We ran rigid-ion Morse (force field) on Mg3O4Zn (space group R-3m) and found that its compression modulus is 173 GPa.
We ran GGA-PBEsol on Hg3Mg3Se2Te4 (space group P3m1) (at the lattice parameters of Cd3Hg3Se2Te4) and found that its compression modulus is 37 GPa.